[r2SCAN+rVV10] KNaNbBr6 (space group #163): effective density of valence states at 300 K = 8e+19 per cm³, distance to the next valence band of its spin = 0.00 eV, distance to the valence top of the other spin = 1.81 eV
[DFT-r2SCAN] EuY2TaO7 (space group #63): effective density of valence states at 300 K = 5.6e+19 per cm³, distance to the next valence band of its spin = 0.18 eV, distance to the valence top of the other spin = 0.50 eV
[r2SCAN+rVV10] C16H7CuN9 (space group #2): effective density of valence states at 300 K = 2.4e+20 per cm³, distance to the next valence band of its spin = 0.17 eV, distance to the valence top of the other spin = 0.02 eV
[r2SCAN+rVV10] K2SrUTe4 (space group P2/m): effective density of valence states at 300 K = 3.2e+19 per cm³, distance to the next valence band of its spin = 0.37 eV, distance to the valence top of the other spin = 0.56 eV
[r2SCAN+U] Ni2Mn3W(PO4)6 (space group #1): effective density of valence states at 300 K = 6.6e+20 per cm³, distance to the next valence band of its spin = 0.05 eV, distance to the valence top of the other spin = 1.69 eV
[DFT-r2SCAN] Na3Rh2VSe6 (space group #12): effective density of valence states at 300 K = 7.5e+19 per cm³, distance to the next valence band of its spin = 0.13 eV, distance to the valence top of the other spin = 0.17 eV
[DFT-r2SCAN] CoFeRh4S8 (space group #216): effective density of valence states at 300 K = 1.5e+20 per cm³, distance to the next valence band of its spin = 0.38 eV, distance to the valence top of the other spin = 0.28 eV
[r2SCAN+rVV10] Ba2EuCl7 (space group #14): effective density of valence states at 300 K = 5e+20 per cm³, distance to the next valence band of its spin = 0.00 eV, distance to the valence top of the other spin = 0.10 eV